First-principles data

crystal	case	functional	remark	result
OH-terminated amorphous HfO$_{2}$ (6.7 OH nm⁻²)	reaction O-H* + Hf(NMe2)4 → O-Hf(NMe2)3* + HNMe2 (Hf(NMe2)4 = tetrakis(dimethylamido)hafnium) at a full inhibitor layer of methanethiol (bound by MeSH + OH* → CH3S* + H2O; 3.3 per nm²), less one molecule per cell,, A = 1.19 nm² per cell	r²SCAN+rVV10	one patch of a glass that a learned potential made	Bader charge of the reacting O atom at the transition state -1.34 e; Bader charge of the reacting H atom at the transition state 0.57 e; Bader charge of the reacting Hf atom at the transition state 2.39 e; Bader charge of the reacting N atom at the transition state -1.25 e
amorphous SiO2 with 4.1 OH per nm²	reaction O-H* + CoCp2 → O-Co(C5H5)* + CpH (CoCp2 = bis(cyclopentadienyl)cobalt) at a full inhibitor layer of acetic acid (bound by AcOH + OH* → C2H3O2* + H2O; 3.4 per nm²), less one molecule per cell,, 1.45 nm² cell	r²SCAN+rVV10	one patch of a glass that a learned potential made; the slab has a lower form	Bader charge of the reacting O atom at the transition state -1.46 e; Bader charge of the reacting H atom at the transition state 0.45 e; Bader charge of the reacting Co atom at the transition state 0.91 e; Bader charge of the reacting C atom at the transition state -0.21 e
OH-terminated amorphous Al$_{2}$O$_{3}$ (7.2 OH nm⁻²)	reaction [C4H9O3P]H* + HfCl4 → [C4H9O3P]HfCl3* + HCl at a full inhibitor layer of butylphosphonic acid (bound by BuPO3H2 + OH* → PC4H10O3* + H2O; 5.4 per nm²), less one molecule per cell,, A = 1.11 nm² per cell	r²SCAN+rVV10	one patch of a glass that a learned potential made; the reference layer relaxed to a lower form; the slab has a lower form	Bader charge of the reacting O atom at the transition state -1.45 e; Bader charge of the reacting H atom at the transition state 0.45 e; Bader charge of the reacting Hf atom at the transition state 2.48 e; Bader charge of the reacting Cl atom at the transition state -0.48 e